[PBEsol] WC-type hafnium nitride: electronic density of states near the Fermi level (within about 0.2 eV) = 0.746 states/eV per atom, energy relative to the P63/mmc phase = 376.4 meV atom⁻¹
[PBEsol] rhombohedral silver indium telluride (R3m), biaxially strained by -2.4% in the (112̄0) plane, cell otherwise fixed: electronic density of states near the Fermi level (within about 0.2 eV) = 0.461 states/eV per atom, average electron speed at the Fermi level = 6.489 10⁵ m/s, elastic strain energy = 10.89 meV atom⁻¹, mean biaxial stress (tension positive) = -2.997 GPa
[BLYP] ZrOTe (P-4m2) (remark: doubtful): electronic density of states near the Fermi level (within about 0.2 eV) = 0.221 states/eV per atom
[LDA] tetragonal NiMgPCl (I4̄m2): electronic density of states near the Fermi level (within about 0.2 eV) = 0.713 states/eV per atom
[PBEsol] SmOCl (P4/nmm): electronic density of states near the Fermi level (within about 0.2 eV) = 2.412 states/eV per atom, spin polarization near E_F = 100 %, largest on-site spin moment = 5.031 μB
[r2SCAN] tetragonal Co₄Fe₅V (P4/mmm) (remark: doubtful): electronic density of states near the Fermi level (within about 0.2 eV) = 0.469 states/eV per atom, spin polarization near E_F = -24.82 %, largest on-site spin moment = 3.005 μB
[WC] monoclinic PdPtSi₂ (P2₁/m), uniaxial strain ∥ [100]: -1.5%: electronic density of states near the Fermi level (within about 0.2 eV) = 0.235 states/eV per atom
[PBEsol] VWSe₂Te₂, two-dimensional crystal, uniaxially strained by +1.5% along a shortest lattice vector: electronic density of states near the Fermi level (within about 0.2 eV) = 0.510 states/eV per atom, elastic strain energy = 1.340 meV atom⁻¹, in-plane uniaxial stress (+ tensile, − compressive) = 0.607 N/m
[PBEsol] hexagonal zinc telluride (P6₃/mmc), using the MnTe cell parameters: electronic density of states near the Fermi level (within about 0.2 eV) = 0.283 states/eV per atom, average electron speed at the Fermi level = 5.075 10⁵ m/s
[r2SCAN] FeCo (Pm-3m), on the lattice of BeCo: electronic density of states near the Fermi level (within about 0.2 eV) = 0.446 states/eV per atom, average electron speed at the Fermi level = 4.975 10⁵ m/s, spin polarization near E_F = -56.90 %, largest on-site spin moment = 2.832 μB [measured: unstrained Fe0.5Co0.5 (alloy): ordered moment 2.9 μB (for Fe, neutron diffraction)]
[LDA] tetragonal Ni₂ThSi₂ (I4/mmm): electronic density of states near the Fermi level (within about 0.2 eV) = 0.562 states/eV per atom
[PBE] L12 PtFe₃: electronic density of states near the Fermi level (within about 0.2 eV) = 1.081 states/eV per atom, average electron speed at the Fermi level = 3.132 10⁵ m/s, spin polarization near E_F = -70.15 %, c11 = 183.0 GPa, c12 = 204.4 GPa, c44 = 36.61 GPa
[PBE+SOC] monoclinic SnSi₂CGe₂ (Cm), sheared by +3.38% between the [001] and [010] axes: electronic density of states near the Fermi level (within about 0.2 eV) = 0.172 states/eV per atom
[PBEsol] trigonal W₂HfN₃ (P3̄m1), using the HfTi₂N₃ cell parameters: electronic density of states near the Fermi level (within about 0.2 eV) = 0.406 states/eV per atom
[PBE] zinc-blende NbN (F-43m): electronic density of states near the Fermi level (within about 0.2 eV) = 0.699 states/eV per atom, average electron speed at the Fermi level = 3.758 10⁵ m/s
[PBE] orthorhombic Nb₂ZrHf₂N₅ (Immm): electronic density of states near the Fermi level (within about 0.2 eV) = 0.440 states/eV per atom